Simulation summary

According to DFT-PBEsol, Cd₂Hg₂SSe₃ (P3m1) (remark: without LO-TO splitting) has a maximum zone-center phonon frequency (no LO-TO splitting) of 254 1/cm.
According to rVV10, C₆H₆GaIO₂ (P-1) (remark: without LO-TO splitting) has a maximum zone-center phonon frequency (no LO-TO splitting) of 3207 1/cm.